DFT results

| crystal | system | method | remark | shorter of the two reacting Ru-C distances at the TS [angstrom] | transition-state Ru-C distance of the reacting pairs, longer of the two [angstrom] | d(Ru–Ru) of the reacting atoms at the TS [angstrom] |
|---|---|---|---|---|---|---|
| bare Ru(0001) | reaction Ru(dmbd)(CO)3 → Ru(dmbd)(CO)2* + CO* (Ru(dmbd)(CO)3 = tricarbonyl(2,3-dimethylbutadiene)ruthenium) at a full inhibitor layer of bis(dimethylamino)dimethylsilane (bound by SiMe2(NMe2)2 → SiC6H17N2* + ½ H2; 1.9 per nm²), 1.57 nm² cell | r2SCAN+rVV10 | the inhibitors move aside, over an unknown barrier | 2.67 | 2.87 | 2.78 |